Computed values

- clean Pt(111), one impact of a neutral 6.8 eV Xe atom, angle to normal: 30°, impact parameters: 1.53 Å and 1.72 Å (two top-layer Pt atoms), slab temperature: 0 K: r2SCAN molecular dynamics (remark: not checked against measurements; one trajectory, not a mean) kinetic energy retained by the reflected xenon 2.85 eV, final-to-initial energy ratio of scattered Xe 41.9 %, angle between the outgoing direction of the reflected Xe and the surface normal 50 degrees, angle through which the reflected Xe projectile is deflected from its original direction 100 degrees